Calculated properties

bismuth(III) arsenate (BiAsO4) in #88 by r2SCANh → total magnetic moment per atom 0.00 μ_B/atom
La2CdSnO6 in #146 by r²SCAN → calculated E_gap 3.39 eV
Rb2LiTaO4 in #36 by r2SCAN+rVV10 → density ρ 4.86 g/cm^3, E_compound − E_competing phases 23 meV/atom, cohesion energy 5.40 eV per atom
Fe2SbSe4Cl in #15 by r2SCAN+rVV10 → V/N 24.8 Å³/atom
Na2MnH2O in #36 by r²SCAN → formation energy per atom -0.80 eV per atom
SrLaNiO4 in #123 by r²SCAN (remark: the magnetic order is undecided) → largest site-resolved magnetic moment 1.02 μ_B, net magnetization 0.00 T, absolute spin polarisation at the Fermi level 21 %, energetic preference for ferromagnetism over the lowest-lying alternative ordering -1 meV per magnetic atom
CaF2-type PtGa2 by GGA-PBE → total magnetic moment per atom 0.00 μ_B/atom
MnSbF8 in #5 by r2SCAN+U+rVV10 → calculated E_gap 2.91 eV
LuAcCl6 in #143 by r2SCAN+rVV10 → calculated E_gap 5.27 eV
Cu2AlBS4 in #31 by HSE → calculated E_gap 2.73 eV
Zr2BSe in #194, NSP calculation by GGA-PBE → formation energy per atom -1.10 eV per atom
Pa3ZrS4 in #221 by r²SCAN → modulus of rigidity 53 GPa, Young's modulus 141 GPa